Simulation summary

diffusion of the pair of substitutional Cl and a vacancy on Si sites along the Σ5 (310)[001] symmetric tilt grain boundary in fluorite NiSi2 was studied in GGA-PBEsol (remark: not checked against measurements), where its E_seg relative to the same defect in bulk NiSi2 (negative = bound) equals -0.68 eV.